Simulation summary

r2SCAN+rVV10 predicts that a (103)-oriented surface of barium copper antimonide BaCuSb2 (P4/nmm) has an E_surf of 0.6 J m⁻².
r2SCAN+rVV10 gives the silver gold indium telluride AgAu3In4Te8 (P1) a net magnetization of 0.0 μB/atom.